Calculated properties

r²SCAN+rVV10 gives CrTi3Se6S2 in P-3m1 a calculated band gap of 0.00 eV.

DFT (r2SCAN) predicts that tetragonal RbK3Na2Al2H12 in P-4m2, tetragonal has a calculated band gap of 2.99 eV.

r²SCANh predicts that BaInGaO4 in I-4 has a calculated band gap of 3.70 eV.

DFT (r2SCAN) predicts that tetragonal Li2MnN2 in P42/nmc, tetragonal has a calculated band gap of 0.00 eV.

hybrid DFT (HSE06) predicts that orthorhombic SrReO3 in Cmc21, orthorhombic has a calculated band gap of 2.36 eV.

DFT (r2SCAN) predicts that BaI2 in P42/mnm has a calculated band gap of 4.32 eV.

hybrid DFT (HSE06) predicts that orthorhombic C2S in P212121, orthorhombic has a calculated band gap of 6.17 eV.

hybrid DFT (HSE06) gives hexagonal TlLaO3 in P63/mmc, hexagonal a calculated band gap of 2.42 eV.

DFT (r2SCAN) gives monoclinic Cs2Mg3H8 in C2/m, monoclinic a calculated band gap of 3.22 eV.

DFT (r2SCAN) gives CuBO2 in I-4 a calculated band gap of 1.71 eV.

hybrid DFT (HSE06) gives orthorhombic MgAl2SiN4 in Pmn21, orthorhombic a calculated band gap of 5.69 eV.

hybrid DFT (HSE06) predicts that ScAlCO in R-3m has a calculated band gap of 1.18 eV.